Computed values

According to DFT (PBE), InGa₂Al₂P₅ in #160 has a mean electron effective mass of 0.12 m_e.
According to DFT (PBE), KCo2Hg9 in P6/mmm (+1% uniaxial strain along [1-100]) has a mean transverse strain of -0.411 %.
According to DFT (PBEsol), GaAlO₃ in #161 has a lattice constant a of 4.888 Å, a lattice constant c of 13.20 Å, a density of 5.280 g/cm³, a mean distance to the nearest neighbour of 1.885 Å, a shortest distance from O to its first shell of neighbours of 1.877 Å and a longest distance from O to its first shell of neighbours of 2.090 Å.
At the DFT (PBEsol) level, InS in #186 shows a density of 4.531 g/cm³, a mean distance to the nearest neighbour of 2.624 Å, a lattice constant a of 3.910 Å, a lattice constant c of 8.132 Å and a shortest distance from In to another atom of 2.624 Å. Measurements on InS (Pnnm) find a density of 5.18 g/cm³.
According to optB88-vdW, wurtzite MgTe in P63mc (+1.5% biaxial strain in the (0001) plane, other dimensions held) (remark: without LO-TO splitting) has a highest zone-center phonon frequency of 252 cm-1.
At the PET-OMAD-S+D3(BJ) (machine-learned potential) level, CdZnSSe in P3m1 shows a formation energy of -0.6 eV/atom.
At the PBE+U level, ScCd2VO6 in Cmc21 shows a net magnetic moment of 0.0 μB/atom.
At the DFT (PBEsol) level, HfZrN in #65 ((100) biaxial strain, ε = -2.4%) shows a lattice constant a of 7.572 Å, a lattice constant b of 7.430 Å, a lattice constant c of 3.169 Å, a density of 10.57 g/cm³, a mean distance to the nearest neighbour of 2.203 Å and a shortest distance from N to its first shell of neighbours of 2.194 Å.
According to DFT (r2SCAN), Ga₃Al₃N₄As₂ in #25 has a longest distance from As to its first shell of neighbours of 2.362 Å.
At the DFT (r2SCAN) level, a two-dimensional (2D) nanosheet of SrBrI shows a hole mass (harmonic mean over directions) of 0.926 m_e.
According to DFT (PBEsol), bcc W has a density of states within about 0.2 eV of the Fermi level of 0.457 states/eV per atom and a mean Fermi velocity of 7.890 10⁵ m/s.
At the DFT (PBEsol) level, AlSc₂Ga₃N₆ in #156 (-2% axial strain in the [0001] direction) shows a mean electron effective mass of 0.43 m_e.